With hybrid DFT (HSE06), we obtain for substitutional magnesium on the gallium site (Mg(Ga)) in α-Ga2O3 in R-3c (q = +1) a distance from Mg to O (the 4th nearest O) of 1.99 Å, a stretching force constant between Mg and O (the 4th nearest O) of 4.9 eV/Å², a distance from Mg to O (the 5th nearest O) of 2.11 Å, a stretching force constant between Mg and O (the 5th nearest O) of 2.1 eV/Å², a distance from Mg to O (the 6th nearest O) of 2.22 Å and a stretching force constant between Mg and O (the 6th nearest O) of -0.3 eV/Å².
Calculations on substitutional magnesium on the hafnium site (Mg(Hf)) in monoclinic HfO2 (q = +1, 1 unpaired spin) with DFT (r2SCAN) yield a distance from Mg to O (the nearest O) of 2.02 Å, a distance from Mg to O (the 2nd nearest O) of 2.03 Å, a distance from Mg to O (the 3rd nearest O) of 2.03 Å, a distance from Mg to O (the 4th nearest O) of 2.06 Å, a distance from Mg to O (the 5th nearest O) of 2.15 Å and a distance from Mg to O (the 6th nearest O) of 2.23 Å.